DFT results

compound & case & method & remark & initial-state In 1s binding-energy shift (relative to its element's mean in the defect-free film) [eV] & initial-state In 1s binding-energy shift (relative to the same atom without the defect) [eV] \\
\hline
a-InGaZnO4 at a low density of 5.53 g/cm³ & In atom (neighbours O at 2.11, 2.17, 2.18 and 2.27 Å; H at 1.81 Å; nearest metal Zn at 3.00 Å; 1.81 Å from the defect) at an O vacancy holding two H (charge 0; as two H on metals; the missing O was bonded to 4 In; nearest metals In at 2.1 Å, In at 2.3 Å, In at 2.3 Å, In at 2.5 Å and Zn at 3.5 Å) & DFT-r2SCAN & not checked against measurements; a learned potential made the glass; the structure isn't a minimum in HSE06; with the core hole its sign may differ & 0.29 & -0.10 \\